diamond cubic Si (Fd3̄m), Ir at a substitutional site, charge 0, spin 1/2, about C3v symmetry, nucleus: Si with 1 Ir at 2.34 Å and 3 Si at 2.35 Å, 2.34 Å from the atom with the most spin / PBEsol on HSE06 geometries / net spin on the atom (in its Voronoi cell) 0.139 electrons
4H-SiC (P63mc), interstitial H, 4H polytype, charge 0, spin 1/2, about C3v symmetry, nucleus: Si with 4 C at 1.89 to 1.91 Å and 1 H at 1.94 Å, 1.94 Å from the atom with the most spin, mean of 3 alike / PBEsol on HSE06 geometries (remark: this charge is never the stable one) / net spin on the atom (in its Voronoi cell) 0.020 electrons
beta-Si3N4 (P63/m), C on Si's site next to O on N's site, charge -2, spin 1/2, on the N site with 3 Si at a mean 1.74 Å, about C1 symmetry, nucleus: Si with 1 O at 1.64 Å, 3 N at 1.75 to 2.08 Å and 1 C at 1.95 Å, 1.95 Å from the atom with the most spin / DD-PBE0 on HSE06 geometries / net spin on the atom (in its Voronoi cell) -0.004 electrons
monoclinic HfO2 (P21/c), Li on Hf's site, charge -2, spin 1/2, about C1 symmetry, nucleus: Hf with 7 O at 2.04 to 2.22 Å, 2.21 Å from the atom with the most spin / HSE06 (remark: this charge is never the stable one) / net spin on the atom (in its Voronoi cell) -0.011 electrons / net p spin on the atom (in its PAW sphere) -0.001 electrons / net d spin on the atom (in its PAW sphere) -0.012 electrons